Computed values

| formula | space group | functional | FrHO–CsHO mixing energy (Cmc21 endmembers as reference) [meV per atom] |
|---|---|---|---|
| FrCsH2O2 | Cm | r2SCAN+D3(BJ)-ATM | 0.890 |